First-principles data

We ran B3LYP-D4/C-PCM on the transition state in the aqueous oxidation of the Si-Sb bond of Si(OH)3-SbH2 (a cluster model of antimony-doped silicon) by peracetic acid (3 further explicit waters, etchant at 1 mol/L, one-step oxidation; at this point: Si-O forms, Sb-O forms, Si-Sb breaks, O-O breaks and H transfer) and found that its Si(central)–Sb(leaving) bond length is 2.622 angstrom, its absolute value of the imaginary frequency is 402 cm-1, its d(Si–O) of the forming bond is 2.081 angstrom and its ∠(forming bond, bond to LG) is 82 °. When the third intermediate in the aqueous cleavage of the Si-Sb bond of SiF3-SbH2 (a cluster model of antimony-doped silicon) by HF2⁻ (3 further explicit waters, etchant at 1 mol/L, associative path; at this point: with the bond broken and a new group on the center) is calculated with B3LYP-D4/C-PCM, the Si(central)–Sb(leaving) bond length is 4.466 angstrom.